| formula | symmetry | system | functional | result |
|---|---|---|---|---|
| Cl4 O1 Os1 Tl1 | - | arsenic atom occupying an oxygen lattice site in a sheet, 1 out of 4 | LDA | work function 6.52 eV |
| ordered Cs0.4Li0.6I(010) | C2/m | 7.0 Å thick | HSE06 | calculated band gap 4.38 eV |
| Pt2AuTe3 | P-3m1 | - | PBEsol | lowest optical phonon at the zone centre (negative if imaginary) 55.65 cm⁻¹ |
| Sn4 Sr1(110) | Cmcm | 4.6 Å thick | r²SCAN | surface energy 0.51 J/m2 |
| Cu1 Sr1 | - | film with its surfaces parallel to the (11-20) planes, thickness of about 8 Å, with substitution of the outermost Cu by Li | HSEsol | calculated band gap 0.00 eV |
| Cd1 Pb3 S1 Se3(010) | Cm | 6.3 Å thick | PBEsol | calculated band gap 0.36 eV |
| Al3 Mn1 Ni2(110) | P4/mmm | 7.9 Å thick | LDA | density of states within about 0.2 eV of the Fermi level 0.449 states/eV per atom; spin polarisation near the Fermi level -10.78 %; largest spin moment on one atom 3.346 μB |
| Au1 Fe1 Sc2 | P4/mmm | neutral gold-on-iron antisite defect, periodic cell with 32 atoms | r²SCAN | mean outward shift of the defect site's first shell of neighbours 0.097 Å; largest shift of a host atom 0.097 Å |
| Si1 Ti5 | R32 | neutral nitrogen at an interstitial site, 24-site supercell, μ_Ti at the Ti-rich limit | PET-OMAD-S (machine-learned potential) | formation energy -2.57 eV |
| KLi2AcBi2 | P-3m1 | (11-20) surface, 9.8 Å film | PBEsol | ionization energy 3.36 eV |
| In2 Ti1 Zn1 | P4/mmm | - | HSE06 | formation energy -0.15 eV/atom |
| Ga1 N1 Ti2 | P6_3/mmc | mercury atom occupying a gallium lattice site, 1 out of 8 | r2SCAN+rVV10 | density of states within about 0.4 eV of the Fermi level 0.417 states/eV per atom |
| Fe2 Ga1 Mn1 Ni4 | Amm2 | - | PBEsol | density of states within about 0.4 eV of the Fermi level 1.011 states/eV per atom; spin polarisation near the Fermi level -28.34 %; shear modulus (Hill average) 70.83 GPa; Young's modulus (Hill average) 187.2 GPa; highest zone-centre vibration of the computed cell 296.9 cm⁻¹; largest spin moment on one atom 2.931 μB |
| Al3 Mn2 Pt1 | P4/mmm | - | BEEF-vdW | calculated band gap 0.00 eV |
| ordered Ta1.5Nb1.5Mo | R-3m | - | LDA | density of states within about 0.4 eV of the Fermi level 1.128 states/eV per atom |
| S2 Sc3 Se3 Si1 Y3 | P1 | - | PET-MAD-S 1.6 (machine-learned potential) | formation energy -1.89 eV/atom |